Simulation summary

According to rev-vdW-DF2, CO adsorbed on Ru(0001) precovered with 11.8 O per nm² (1.02 nm² cell) has a shortest bond from adsorbate C to surface Ru of 1.92 Å and a C-O bond length within the adsorbate of 1.15 Å.